| Formula | Symmetry | Case | Method | Result | measured |
|---|---|---|---|---|---|
| SnO2 | C2 | - | DFT-PBEsol | lattice constant a 8.695 Å; lattice constant b 14.13 Å; lattice constant c 5.746 Å; density 3.100 g/cm³; mean distance to the nearest neighbour 1.948 Å; β of the conventional cell 113.8 ° | SnO2 (cassiterite (rutile type), P42/mnm): density 6.8 g/cm³ |
| tetragonal ThCu2Sn2 | P4/nmm | (001) plane strained biaxially by +2% | DFT (r2SCAN) | lattice constant a 4.530 Å; lattice constant c 10.27 Å; density 9.403 g/cm³; mean distance to the nearest neighbour 2.710 Å; shortest distance from Th to its first shell of neighbours 3.322 Å; longest distance from Th to its first shell of neighbours 3.527 Å | - |
| HfZr2TiO8 | P2 | - | DFT (r2SCAN) | lattice constant a 5.578 Å; lattice constant b 5.587 Å; lattice constant c 5.892 Å; density 5.501 g/cm³; mean distance to the nearest neighbour 2.007 Å; β of the conventional cell 118.1 ° | - |
| tetragonal Ni2CuZn3 | P4/mmm | - | DFT-PBEsol | lattice constant a 2.672 Å; lattice constant c 9.907 Å; density 8.854 g/cm³; mean distance to the nearest neighbour 2.495 Å; shortest distance from Cu to its first shell of neighbours 2.567 Å; longest distance from Cu to its first shell of neighbours 2.672 Å | - |
| rhombohedral ScYO3 | R3c | - | DFT (r2SCAN) | lattice constant a 5.571 Å; lattice constant c 14.41 Å; density 4.678 g/cm³; mean distance to the nearest neighbour 2.105 Å; shortest distance from O to its first shell of neighbours 2.072 Å; longest distance from O to its first shell of neighbours 2.358 Å | ScYO3 (perovskite, Pnma): density 4.931 g/cm³ (from unit-cell volume) |
| tetragonal Pb2ScTaO6 | P4/mmm | under 8 GPa | DFT (r2SCAN) | lattice constant a 4.004 Å; lattice constant c 8.070 Å; density 9.452 g/cm³; mean distance to the nearest neighbour 2.120 Å; shortest distance from Pb to its first shell of neighbours 2.678 Å; longest distance from Pb to its first shell of neighbours 3.016 Å | - |
| GeBiSbTe4 | R3m | - | rev-vdW-DF2 | lattice constant a 4.322 Å; lattice constant c 41.34 Å; density 6.809 g/cm³; mean distance to the nearest neighbour 3.023 Å; shortest distance from Bi to its first shell of neighbours 3.091 Å; longest distance from Bi to its first shell of neighbours 3.221 Å | - |
| antiperovskite Ti3AlN | - | under 1.5 GPa | DFT-PBEsol | lattice constant a 4.076 Å; density 4.527 g/cm³; mean distance to the nearest neighbour 2.207 Å | Ti3AlN (cubic antiperovskite, Pm-3m) at ambient pressure: a = 4.11 Å |